Crystal & Symmetry & Case & Theory & E$_{vac}$ − E$_F$ [eV] \\
\hline
Pd$_2$Ca$_2$Sb(31$\bar{1}$) surface & #15 & - & r²SCAN & 3.51 \\
Ti$_8$ZrAl$_7$N$_{16}$(031) surface & #2 & - & r²SCAN & 2.61 \\
GaNi$_5$Fe$_2$(111) surface & #65 & - & r²SCAN & 4.62 \\
PtY$_3$Ge$_2$(102) surface & #62 & - & r²SCAN & 3.05 \\
InCo$_2$Y$_6$(100) surface & #71 & - & r²SCAN & 2.95 \\
Zr3N & P63/mmc & (10-12) surface & r²SCAN & 3.67 \\
Al$_3$CdSr(112) surface & #119 & - & r²SCAN & 3.91 \\
Ga$_3$FeMn$_2$(001) surface & #64 & - & r²SCAN & 4.59 \\
BiPd$_2$Te(11$\bar{2}$0) surface & #187 & - & r2SCAN+rVV10 & 4.66 \\
Ir$_3$Y$_2$Si$_5$(021) surface & #72 & - & LDA & 4.52 \\
RhZrP(112) surface & #62 & - & r²SCAN & 4.06 \\
Fe$_2$LaAsN(110) surface & #63 & - & r²SCAN & 2.48 \\
IrCeSi(210) surface & #198 & - & r²SCAN & 3.68 \\
GaBa$_2$N(210) surface & #62 & - & r²SCAN & 2.18 \\
HfTaN & P4/nmm & (001) surface & r²SCAN & 2.96 \\
L12 Pd$_3$La(111) surface & - & - & r²SCAN & 3.53 \\